Crystal  Symmetry  Functional  Net magnetic moment [μB per atom]
TaFe2  Fd-3m  r2SCAN  1.4
tetragonal AlInZnTe$_{4}$  I$\bar{4}$  HSE06  0.0
rhombohedral KAsF$_{6}$ (potassium hexafluoroarsenate)  R$\bar{3}$  r2SCAN  0.0
tetragonal MnLaPO  P4/nmm  r²SCAN+rVV10  0.0
trigonal MnHgTeO$_{6}$  P312  r²SCAN+U  0.3
hexagonal Bi$_{3}$Mo$_{3}$Ba  P6$_{3}$/m  r2SCAN  0.0
orthorhombic GeH$_{4}$ (germanium tetrahydride)  P2$_{1}$2$_{1}$2$_{1}$  r²SCAN+D4  0.0
glaserite-type rubidium lutetium double phosphate  -  HSE06  0.0
monoclinic RhK$_{2}$Cs$_{2}$O$_{4}$  C2/m  r2SCAN  0.0
hexagonal MoV$_{2}$N$_{3}$  P6$_{3}$/mmc  PBE  0.0
cubic CoMnCrSi  F$\bar{4}$3m  r2SCAN  0.5
tetragonal Tl$_{4}$AuKSe$_{2}$  I4/mcm  r²SCAN+rVV10  0.0